Simulation summary

compound	space group	method	average volume per atom [Å³ per atom]
rhombohedral NiF3	R-3c	DFT (r2SCAN)	10.6